Q: What does HSE06 on r²SCAN geometries give for an O atom (bonded to 1 In, 1 Ga and 1 Zn; 2.99 Å from the defect) at an O vacancy (charge 0; the missing O was bonded to 3 In and 1 Ga; nearest metals In at 1.7 Å, Ga at 1.8 Å, In at 2.4 Å, In at 2.6 Å and Zn at 3.3 Å) in low-density non-crystalline InGaZnO4 (mass density 5.53 g/cm³) (remark: such values missed their lab check; a learned potential made the glass; the sign means little, as η is near 1)?
A: The NQCC C_Q for ¹⁷O is -5.13 MHz.